- CuPd<sub>2</sub>V(110) surface in P4/mmm, #123, 7.7 Å thick film: DFT (r2SCAN) E<sub>surf</sub> 1.93 J m⁻²